MnFeNi₅Ga (Amm2, #38) was studied in PBEsol, where its ΔE_mix vs. P-6m2 MnFe₆Ga and P-6m2 MnNi₆Ga equals 30.42 meV/atom, its VRH Poisson's ratio equals 0.317, its longitudinal acoustic velocity (polycrystalline average) equals 5.694 km/s, its shear sound speed (polycrystalline) equals 2.948 km/s and its elastic Debye temperature θ_D equals 441.9 K.